First-principles data

DFT-r2SCAN gives La2RuCu [P21/m] a density of 7.61 g/cm³.